{"compound": "PdPtMg4Ge2(11-20)", "space_group": "P-6m2, no. 187", "system": "film thickness 6.6 Å", "method": "optB88-vdW", "calculated band gap [eV]": 0.00}
{"compound": "Ag2Sr2Ge", "system": "thin film exposing the (010) face, ~12 Å thick, indexed on the ordered crystal's axes", "method": "HSE06", "calculated band gap [eV]": 0.00}
{"compound": "RuSbAs", "space_group": "P21/c", "system": "(001) surface, 11.4 Å film", "method": "HSE06", "calculated band gap [eV]": 0.00}
{"compound": "In3NAsSb(0 1 0)", "space_group": "Cm, no. 8", "system": "film thickness 6.1 Å", "method": "HSE06", "calculated band gap [eV]": 1.17}
{"compound": "Au2Ag6Sb", "space_group": "Immm", "method": "r²SCAN+rVV10", "calculated band gap [eV]": 0.00}
{"compound": "RbCl2", "space_group": "I4/mmm", "system": "(100) surface, 4.5 Å film", "method": "PBEsol", "calculated band gap [eV]": 2.50}
{"compound": "ZnNi2Sc2(0 1 0)", "space_group": "Immm, no. 71", "system": "film thickness 5.1 Å", "method": "HSE06", "calculated band gap [eV]": 0.00}
{"compound": "MnVS4", "space_group": "P-1, no. 2", "method": "HSE06", "remark": "doubtful: the run may have ended in a false, metastable or unconverged electronic or spin state", "calculated band gap [eV]": 0.00}
{"compound": "Ni2Al", "space_group": "Pnma", "method": "vdW-DF2", "calculated band gap [eV]": 0.00}
{"compound": "Rh2WMo3Ti6", "space_group": "I4mm, no. 107", "method": "MS2", "calculated band gap [eV]": 0.00}
{"compound": "NiSrF4", "system": "thin film exposing the (010) face, around 7 Å in thickness, indices relative to the ordered structure's axes, outermost F exchanged for H", "method": "HSE12s", "calculated band gap [eV]": 5.06}
{"compound": "quaternary Heusler SnCoFeTi(1 1 0)", "system": "film thickness 4.2 Å", "method": "PBEsol", "calculated band gap [eV]": 0.00}